Simulation summary

- tetragonal BaLaRu₂O₆ (space group P4/mmm, No. 123): PBEsol+DMFT largest paramagnetic-state d-shell local moment at long times 0.784 μB, maximum instantaneous local moment of a d shell 1.578 μB, ratio of the quasiparticle effective mass to the band mass 1.896
- hexagonal cobalt carbodiimide (CoCN₂) (space group P6₃/mmc, No. 194): PBEsol+DMFT largest paramagnetic-state d-shell local moment at long times 0.442 μB, maximum instantaneous local moment of a d shell 1.381 μB, ratio of the quasiparticle effective mass to the band mass 1.842
- Cr2Ti3O8 (space group C2/m): PBEsol+DMFT largest paramagnetic-state d-shell local moment at long times 2.784 μB, maximum instantaneous local moment of a d shell 2.971 μB
- rhombohedral Hf₂Mn₃Co (space group R-3m, No. 166): PBEsol+DMFT largest paramagnetic-state d-shell local moment at long times 0.634 μB, maximum instantaneous local moment of a d shell 2.096 μB, ratio of the quasiparticle effective mass to the band mass 1.594
- trigonal CoCu₂Al₃ (space group P-3m1, No. 164): PBEsol+DMFT largest paramagnetic-state d-shell local moment at long times 0.114 μB, maximum instantaneous local moment of a d shell 1.298 μB, ratio of the quasiparticle effective mass to the band mass 1.181
- rhombohedral Pt₃Mn₄ (space group R3, No. 146), at 5 GPa: PBEsol+DMFT (remark: not the ground state) largest paramagnetic-state d-shell local moment at long times 3.353 μB, maximum instantaneous local moment of a d shell 3.567 μB
- trigonal HfPtVS₆ (space group P312, No. 149), on the lattice of HfZrVS6: PBEsol+DMFT largest paramagnetic-state d-shell local moment at long times 1.153 μB, maximum instantaneous local moment of a d shell 1.953 μB, ratio of the quasiparticle effective mass to the band mass 2.107
- tetragonal MgRuCo₂C (space group P4/mmm, No. 123), +1.5% biaxial strain in the (001) plane: PBEsol+DMFT largest paramagnetic-state d-shell local moment at long times 0.618 μB, maximum instantaneous local moment of a d shell 1.506 μB, ratio of the quasiparticle effective mass to the band mass 2.093
- rhombohedral Ti₂W₂C₃ (space group R-3m, No. 166): PBEsol+DMFT largest paramagnetic-state d-shell local moment at long times 0.112 μB, maximum instantaneous local moment of a d shell 1.569 μB, ratio of the quasiparticle effective mass to the band mass 1.089
- tetragonal Ru₅CoNi₂ (space group I4/mmm, No. 139): PBEsol+DMFT largest paramagnetic-state d-shell local moment at long times 0.974 μB, maximum instantaneous local moment of a d shell 1.699 μB, ratio of the quasiparticle effective mass to the band mass 1.837
- monoclinic Mn₄CoIr₇ (space group C2, No. 5): PBEsol+DMFT (remark: not the ground state) largest paramagnetic-state d-shell local moment at long times 1.493 μB, maximum instantaneous local moment of a d shell 2.503 μB, ratio of the quasiparticle effective mass to the band mass 2.231
- pyrochlore Lu₂V₂O₇, at 4 GPa: PBEsol+DMFT largest paramagnetic-state d-shell local moment at long times 0.983 μB, maximum instantaneous local moment of a d shell 1.523 μB